Calculated properties

According to r2SCAN + spin-orbit coupling, p-type conduction in trigonal Bi4SnTe7 [#164] (remark: The undoped crystal's own electrons and holes change the coefficient by 10 μV/K or more up to 10¹⁹ per cm³ at 300 K, up to 10²⁰ at 600 K and up to 10²⁰ at 900 K, and the second set's often at heavier doping and lower temperature too. Those values, of which some even have their sign reversed, hang on the gap, and on giving electrons and holes the same relaxation time. r2SCAN usually makes a gap too narrow. HSE06 gives these bands a gap of 0.06 eV) has a thermoelectric power (TEP) at 300 K with doping of 1e+21 per cubic centimetre of -9 uV/K.
According to HSE06 + spin-orbit coupling, p-type conduction in tetragonal BaSr4Te5 [#139] has a thermoelectric power (TEP) at 300 K with doping of 1e+18 per cubic centimetre of 459 uV/K, a thermoelectric power (TEP) at 300 K with doping of 1e+19 per cubic centimetre of 266 uV/K, a thermoelectric power (TEP) at 300 K with doping of 1e+20 per cubic centimetre of 101 uV/K and a thermoelectric power (TEP) at 300 K with doping of 1e+21 per cubic centimetre of 26 uV/K.